O8 Si3 Zr1 (Fmm2)
functional: r2SCAN
electron effective mass: 0.74 mₑ